First-principles data

zinc blende GeSi (F-43m, No. 216), magnesium-for-germanium substitution, ordered cell, defect charge -2, defect density 1e20 cm⁻³, scattering by free carriers not included by PBEsol (partly with r2SCAN force constants) + T-matrix and Boltzmann transport (remark: the same calculation in r2SCAN missed its lab check on dopants that give free carriers; the change in the bonds probably reaches beyond the atoms calculated; the real, disordered material conducts heat much less well) → reduction in lattice thermal conductivity at 300 K 59 %, increase in inverse thermal conductivity at 300 K 13 m K/kW
c-BAs, germanium-for-arsenic substitution, charge -1, defect conc. 1E20 cm-3, w/o free-carrier scattering by r2SCAN + T-matrix and Boltzmann transport (remark: this method missed its lab check on dopants that give free carriers; the change in the bonds probably reaches beyond the atoms calculated) → reduction in lattice thermal conductivity at 300 K 38 %, increase in inverse thermal conductivity at 300 K 0.43 m K/kW
c-BN, iron-for-boron substitution, charge +1, defect conc. 1E20 cm-3, w/o free-carrier scattering by HSE06 (partly with r2SCAN force constants) + T-matrix and Boltzmann transport (remark: the same calculation in r2SCAN missed its lab check on dopants that give free carriers; the defect's scattering is probably a little low; from a small supercell, whose images affect the defect strongly) → reduction in lattice thermal conductivity at 300 K 56 %, increase in inverse thermal conductivity at 300 K 1.4 m K/kW
zinc blende AlAs (F-43m, No. 216), germanium-for-arsenic substitution, charge -1, defect conc. 1E20 cm-3, w/o free-carrier scattering by r2SCAN + T-matrix and Boltzmann transport (remark: this method missed its lab check on dopants that give free carriers; the defect's scattering is probably a little low; the change in the bonds probably reaches beyond the atoms calculated) → reduction in lattice thermal conductivity at 300 K 17 %, increase in inverse thermal conductivity at 300 K 2.1 m K/kW
zinc blende InAs, titanium-for-indium substitution, charge +1, defect conc. 1E20 cm-3, w/o free-carrier scattering by r2SCAN + T-matrix and Boltzmann transport (remark: this method missed its lab check on dopants that give free carriers; the defect's scattering is probably a little low; the host's gap nearly or wholly closes in this functional) → reduction in lattice thermal conductivity at 300 K 34 %, increase in inverse thermal conductivity at 300 K 21 m K/kW
sapphire (Al2O3), arsenic-for-aluminum substitution, q = +2, defect density 1×10²⁰ cm⁻³, without phonon-carrier scattering, orientational average by PBEsol (partly with r2SCAN force constants) + T-matrix and Boltzmann transport (remark: the same calculation in r2SCAN missed its lab check on dopants that give free carriers; the defect's scattering is probably a little low) → reduction in lattice thermal conductivity at 300 K 17 %, increase in inverse thermal conductivity at 300 K 5.5 m K/kW
4H-SiC, palladium-for-silicon substitution, polytype 4H, Si h-site, defect charge -1, spin 2S = 3, no carrier-phonon scattering, N_def = 1×10²⁰ cm⁻³, orientational average by HSE06 (partly with r2SCAN force constants) + T-matrix and Boltzmann transport (remark: the same calculation in r2SCAN missed its lab check on dopants that give free carriers; the defect's scattering is probably a little low; leaves out scattering by the defect's spin or reorientation; from a small supercell, whose images affect the defect strongly) → reduction in lattice thermal conductivity at 300 K 64 %, increase in inverse thermal conductivity at 300 K 3.8 m K/kW
corundum-type Ga2O3, antimony-for-gallium substitution, q = +2, defect density 1×10²⁰ cm⁻³, without phonon-carrier scattering, orientational average by r2SCAN + T-matrix and Boltzmann transport (remark: this method missed its lab check on dopants that give free carriers; the defect's scattering is probably a little low) → reduction in lattice thermal conductivity at 300 K 6.6 %, increase in inverse thermal conductivity at 300 K 4.3 m K/kW
wurtzite GaN (P63mc), La on Ga's site, neutral, 1e20 defects/cm³, averaged over directions by PBEsol (partly with r2SCAN force constants) + T-matrix and Boltzmann transport (remark: the same calculation in r2SCAN missed its lab check; from a small supercell, whose images affect the defect strongly) → reduction in lattice thermal conductivity at 300 K 61 %, increase in inverse thermal conductivity at 300 K 7.0 m K/kW
β-Si3N4, lanthanum-for-silicon substitution, 1E20 defects/cm3 of charge -1, La shifted off its lattice site (interstitial-like, adjacent vacancy), no phonon scattering by carriers, direction-averaged by r2SCAN + T-matrix and Boltzmann transport (remark: this method missed its lab check on dopants that give free carriers; the defect's scattering is probably a little low; this method makes the pure crystal's conductivity far too high; a defect's relative effect may be much too large) → reduction in lattice thermal conductivity at 300 K 73 %
wurtzite ZnO, phosphorus-for-oxygen substitution, defect conc. 1E20/cm³, zero charge, 1 unpaired e⁻, directional avg. by PBEsol (partly with r2SCAN force constants) + T-matrix and Boltzmann transport (remark: the same calculation in r2SCAN missed its lab check; leaves out scattering by the defect's spin or reorientation; the change in the bonds probably reaches beyond the atoms calculated; sensitive to a small gap between the defect's levels) → reduction in lattice thermal conductivity at 300 K 40 %, increase in inverse thermal conductivity at 300 K 14 m K/kW
Ga1 In1 O4 Zn1 (R3m, No. 160), zirconium-for-indium substitution, ordered approximant, 1e20 defects/cc, each with charge +1, excl. free-carrier scattering, directional avg. by r2SCAN + T-matrix and Boltzmann transport (remark: this method missed its lab check on dopants that give free carriers; the defect's scattering is probably a little low; the change in the bonds probably reaches beyond the atoms calculated; the real, disordered material conducts heat much less well; probably a little high, from the phonon mesh) → reduction in lattice thermal conductivity at 300 K 5.0 %, increase in inverse thermal conductivity at 300 K 2.1 m K/kW
wurtzite AlN (P63mc), Mg on Al's site, charge -1, no free-carrier scattering, 1e20 defects/cm³, averaged over directions by PBEsol (partly with r2SCAN force constants) + T-matrix and Boltzmann transport (remark: the same calculation in r2SCAN missed its lab check on dopants that give free carriers; the defect's scattering is probably a little low) → reduction in lattice thermal conductivity at 300 K 20 %, increase in inverse thermal conductivity at 300 K 0.78 m K/kW
diamond cubic Si (Fd-3m), Ta on Si's site, charge +1, Ta relaxed off the site, no free-carrier scattering, 1e20 defects/cm³ by PBEsol (partly with r2SCAN force constants) + T-matrix and Boltzmann transport (remark: the same calculation in r2SCAN missed its lab check on dopants that give free carriers; from a small supercell, whose images affect the defect strongly) → reduction in lattice thermal conductivity at 300 K 70 %, increase in inverse thermal conductivity at 300 K 17 m K/kW
cubic diamond (C), silicon on a lattice site, uncharged defects, concentration 1×10^20 cm^-3 by r2SCAN + T-matrix and Boltzmann transport (remark: this method missed its lab check) → reduction in lattice thermal conductivity at 300 K 60 %, increase in inverse thermal conductivity at 300 K 0.65 m K/kW
zinc blende AlP, sodium-for-aluminum substitution, charge -2, defect conc. 1E20 cm-3, w/o free-carrier scattering by HSE06 (partly with r2SCAN force constants) + T-matrix and Boltzmann transport (remark: the same calculation in r2SCAN missed its lab check on dopants that give free carriers; the defect's scattering is probably a little low) → reduction in lattice thermal conductivity at 300 K 57 %, increase in inverse thermal conductivity at 300 K 12 m K/kW
hexagonal InN, phosphorus-for-nitrogen substitution, isotropic average, with 1e20 neutral defects per cm³ by HSE06 (partly with r2SCAN force constants) + T-matrix and Boltzmann transport (remark: the same calculation in r2SCAN missed its lab check) → reduction in lattice thermal conductivity at 300 K 42 %, increase in inverse thermal conductivity at 300 K 5.4 m K/kW
Mg1 O1 (Fm-3m, No. 225), zinc interstitial, charge +2, defect conc. 1E20 cm-3, w/o free-carrier scattering by r2SCAN + T-matrix and Boltzmann transport (remark: this method missed its lab check on dopants that give free carriers; the defect's scattering is probably a little low) → reduction in lattice thermal conductivity at 300 K 41 %, increase in inverse thermal conductivity at 300 K 13 m K/kW
bixbyite In2O3, rhodium-for-indium substitution, In site with S6 symmetry, neutral charge state, defect concentration 1 × 10²⁰ cm⁻³ by HSE06 (partly with r2SCAN force constants) + T-matrix and Boltzmann transport (remark: the same calculation in r2SCAN missed its lab check) → reduction in lattice thermal conductivity at 300 K 3.1 %, increase in inverse thermal conductivity at 300 K 2.5 m K/kW
zinc blende GaP, cobalt-for-gallium substitution, q = -1, S = 3/2, without phonon–carrier scattering, n_def = 1×10²⁰ cm⁻³ by r2SCAN + T-matrix and Boltzmann transport (remark: this method missed its lab check on dopants that give free carriers; the defect's scattering is probably a little low; leaves out scattering by the defect's spin or reorientation; the change in the bonds probably reaches beyond the atoms calculated) → reduction in lattice thermal conductivity at 300 K 17 %, increase in inverse thermal conductivity at 300 K 1.9 m K/kW
zinc-blende GaAs (F-43m), vacancy on As's site, charge +1, no free-carrier scattering, 1e20 defects/cm³ by r2SCAN + T-matrix and Boltzmann transport (remark: this method missed its lab check on dopants that give free carriers; the defect's scattering is probably a little low; a lower structure may have been missed; this charge state may not be the stable one) → reduction in lattice thermal conductivity at 300 K 62 %, increase in inverse thermal conductivity at 300 K 39 m K/kW
diamond-cubic Ge, arsenic on a lattice site, charge +1, defect conc. 1E20 cm-3, w/o free-carrier scattering by HSE06 (partly with r2SCAN force constants) + T-matrix and Boltzmann transport (remark: the same calculation in r2SCAN missed its lab check on dopants that give free carriers) → reduction in lattice thermal conductivity at 300 K 4.0 %, increase in inverse thermal conductivity at 300 K 0.63 m K/kW